Computed values

Calculations on the VOCl<sub>3</sub> + SiH<sub>2</sub>I<sub>2</sub> → VOCl<sub>2</sub>I + SiH<sub>2</sub>ClI TS (ligand exchange, gas phase) (along the singlet reaction coordinate) with ωB97X-D3(BJ) yield a length of the breaking V–Cl bond of 2.43 Å, a Mayer bond order (MBO) of the V–Cl bond being broken of 0.60, a length of the breaking Si–I bond of 2.71 Å, a Mayer bond order (MBO) of the Si–I bond being broken of 0.63, a V-I distance (forming bond) of 2.66 Å and a Mayer bond order (MBO) of the V–I bond being formed of 0.83.
Calculations on the reaction VCl<sub>4</sub>(g) + Si<sub>2</sub>Cl<sub>6</sub>(g) → V(SiCl<sub>3</sub>)Cl<sub>3</sub>(g) + SiCl<sub>4</sub>(g) with ωB97X-D3(BJ) yield a r(V–Cl) of the reacting bond in the first reactant of 2.12 Å, a Mayer bond index for the V-Cl bond that reacts in the first reactant of 1.20, a Hirshfeld stockholder charge of the first reactant's vanadium atom of 0.34 e, a length of the Si-Si bond of the second reactant that undergoes reaction of 2.31 Å, a Mayer bond order of the reactive silicon–silicon bond in reactant 2 of 0.90 and a reaction-site Si charge in the second reactant from Hirshfeld population analysis of 0.24 e.